Computed values

When MoOF4 adsorbed on Mo(110) precovered with 7.1 CH3 per nm² (1.12 nm² cell) is calculated with rev-vdW-DF2 (remark: this method missed its lab check on clean surfaces; the layer rearranges into a higher form than its reference, and a lower one may exist; it may split as it lands), the change in adsorption energy relative to the clean surface (positive = weaker binding) is 1.79 eV.
We ran HSE06//r²SCAN+rVV10 on the removal of one surface atom as Ge(g) on initially clean Ge(100)-p(2×2) with buckled dimers after adsorption of 12.5 N atoms per nm² (1.28 nm² slab cell) (remark: not checked against measurements; a rebuilt layer, which a real surface needn't reach; an upper bound) and found that its ΔE_removal at the most favorable site found, with any ligands drawn from the surface is 4.13 eV.
When an ordered monolayer of the phosphonic acid C11H23O3P (R-PO(OH)2 → RPO3H* + H*, R = undec-10-enyl, H* on a surface anion) on bare rutile TiO2(110) (3.49 molecules per nm², 2 per cell) is calculated with rev-vdW-DF2 (remark: not checked against measurements; sensitive to the slab's thickness; protons moved, so the layer isn't quite the equation's product), the SAM formation energy per molecule vs the unfunctionalized surface and gas-phase precursor (negative if exothermic) is -3.13 eV and the areal reaction energy ΔE/A (uncoated surface and gas as reference, ΔE < 0 favorable) is -10.9 eV/nm².
We ran GGA-PBEsol on monoclinic (P21/c) Hf0.5Zr0.5O2 with Y on 9.38% of the cation sites and V on 9.38% of the cation sites (stress-free, one quasi-random Hf13Zr13Y3V3O64 cell) (remark: not checked against measurements; the polar phase is strongly distorted) and found that its E − E_Pca2_1 is -25.7 meV per formula unit.